Calculated properties

At the r2SCAN+rVV10 level, the reaction O-SiMe3* + ZrCl4 → O-ZrCl3* + SiMe3Cl (inhibitor's displacement; following O-H* + SiMe3(NMe2) → O-SiMe3* + HNMe2; the grafted Si is bonded to one O of the surface) on α-cristobalite SiO2(101) with 4.9 single silanols per nm² (1.63 nm² cell) shows a R(Zr-O) in the transition-state geometry, new bond of 2.19 angstrom, a R(Si-Cl) in the transition-state geometry, new bond of 2.77 angstrom, a transition-state interatomic distance of the Si–O bond broken in the reaction of 2.48 angstrom, a transition-state interatomic distance of the Zr–Cl bond broken in the reaction of 2.42 angstrom and a lower bound on ν‡ (imaginary mode, absolute value) of 153 cm^-1.

At the optB88-vdW//rev-vdW-DF2 level, the dissociation of adsorbed CH2C(O)NC into adsorbed CHC(O)NC and H on Ru(10-15) (remark: the same calculation in rev-vdW-DF2 missed its lab check) shows a forward activation barrier from the adsorbed reactant of 0.91 eV.

According to ωB97X-D3(BJ), an intermediate of the gas-phase ligand exchange CrO2Cl2 + BH3 → CrH(O)2Cl + BH2Cl (singlet, with both the old and the new bonds) has an entropy change from the isolated reactants at 298 K and 1 bar of -143.8 J/(mol K), a length of the additional Cr-B bond between the two reactants of 2.49 angstrom, a Mayer bond order of the additional Cr–B bond between the two reactants of 0.26 and a Hirshfeld partial charge summed over the first reactant's atoms of 0.12 e.

At the RPBE//rev-vdW-DF2 level, the cyclo[CCH2CH2CHCHCH2CH2CH] ring on Al-terminated CuAl2(001) (θ phase) (remark: the same calculation in rev-vdW-DF2 missed its lab check) shows a formation energy relative to CH4(g) and H2(g) of 9.50 eV.

At the rev-vdW-DF2 level, an ordered monolayer of the phosphonic acid C12H27O3P (R-PO(OH)2 → RPO3H* + ½ H2, R = dodecyl) on clean W(110) (3.54 molecules per nm², 1 per cell) (remark: not checked against measurements) shows an energy of reaction per attached molecule starting from the unfunctionalised substrate and the gas (negative if downhill) of -3.59 eV, a reaction energy per unit area relative to the uncoated surface and gas-phase molecules (negative = favorable) of -12.7 eV/nm² and a work function of the bare surface of 5.06 eV.

At the RPBE//r2SCAN+rVV10 level, the reaction OH(surface) + HF(g) → F(surface) + H2O(g) on hydroxylated wurtzite ZnO(0001), with 5.6 bridging OH per nm², after replacing 3.7 OH per nm² by F (1.08 nm² cell) (remark: not checked against measurements; the polar slab has an unscreened field) shows a cumulative average reaction energy up to this coverage, starting from zero of -0.47 eV and an interval-averaged reaction energy (coverage from 1.9/nm² to the current coverage) of -0.39 eV.

According to LAK on r2SCAN geometries, B-substituted 4H-SiC (P63mc, 2.78% of Si atoms replaced, dopant density 1.3×10²¹ cm⁻³) (periodic array of neutral dopants, site beside 4 C (hexagonal), at the undoped r2SCAN lattice, site symmetry 3m, no spin-orbit coupling) (remark: not checked against measurements; another form is close in energy, and other methods may prefer it) has an E_V − E_F of 0.192 eV and a conduction band minimum relative to the Fermi level of 3.148 eV.

According to r²SCAN, an oxygen monovacancy (V_O) in monoclinic gallium oxide (on the O site with 3 Ga neighbours at a mean 1.91 Å, net spin 1 μB at charge +1 and 0 μB at charge 0, in a metastable form at charge 0) (remark: one charge is never the lowest (negative U); such barriers missed their lab check, and real ones can be far lower) has a Marcus barrier height for electron trapping at the defect with charge +1 of 0.00 eV.

At the r2SCAN + spin-orbit coupling + a Boltzmann size-effect model level, α-ThSi2-type lanthanum disilicide (averaged over orientations, single crystal with fully diffuse surfaces) (remark: not checked against measurements; its bulk resistivity comes from a calculation that missed its lab check) shows an electrical resistivity as a 5 nm thin film at 295 K of 37.5 μΩ·cm, an electrical resistivity as a 10 nm thin film at 295 K of 30.2 μΩ·cm, an electrical resistivity as a 20 nm thin film at 295 K of 26.4 μΩ·cm and an electrical resistivity as a 50 nm thin film at 295 K of 24.3 μΩ·cm.

According to LAK on r2SCAN geometries, an In atom (bonded to 6 O; 3.52 Å from the defect) at interstitial H (charge -1; as a hydroxyl; nearest metals In at 2.5 Å, Zn at 2.7 Å, In at 2.7 Å, In at 2.8 Å and Zn at 3.1 Å) in amorphous In-Ga-Zn oxide (In:Ga:Zn = 3:1:1) (remark: such values missed their lab check, which had only other elements; a learned potential made the glass; it may ionize in a larger cell; metals trap two of the electrons, and in HSE06 such forms are almost never as stable as charge +1) has a ¹¹⁵In C_Q of 167 MHz.

According to LAK on r2SCAN geometries, an O atom (bonded to 2 In and 1 Ga; 3.57 Å from the defect) at interstitial H (charge -1; as H on metal; nearest metals Zn at 1.6 Å, Ga at 1.8 Å, Ga at 2.7 Å, In at 3.1 Å and Ga at 3.3 Å) in InGaZnO4 with an amorphous structure (remark: such values missed their lab check; a learned potential made the glass; usually not the lowest form at this charge) has a ¹⁷O C_Q of 4.25 MHz.

At the ωB97M(2)//PBE0-D3(BJ) level, the gas-phase reaction TeFCl → TeCl + F (remark: spin-orbit coupling is treated only roughly) shows a bond dissociation enthalpy (BDE) at 298 K of 343.4 kJ/mol.